Calculated properties

[AM05] cubic double perovskite Ba2BiTaO6: energy per atom referenced to the Pmm2 structure = -92.26 meV per atom
[SevenNet-l3i5 (machine-learned potential)] CaPbSn2O6 (Fm-3m): energy per atom referenced to the Pmm2 structure = 29.35 meV per atom